Q: What does DFT (PBEsol) give for FeLaMg$_{2}$Ba (P4/mmm)?
A: The ρ$_{calc}$ is 4.630 g/cm^3, the average distance from each atom to its closest neighbor is 2.750 Å, the lattice parameter along the a axis is 5.305 Å, the cell parameter along the c axis is 4.852 Å and the average distance from the Fe site to its 6 nearest neighbors is 2.577 Å.

Task: estimate the r2SCAN+rVV10 result for ReWNb$_{2}$S$_{8}$ (Pm).
Answer: ρ$_{calc}$ 6.058 g/cm^3, average distance from each atom to its closest neighbor 2.410 Å, lattice parameter along the a axis 6.460 Å, b-axis length 12.31 Å, cell parameter along the c axis 6.462 Å and angle between the a and c axes of the conventional cell 119.9 degrees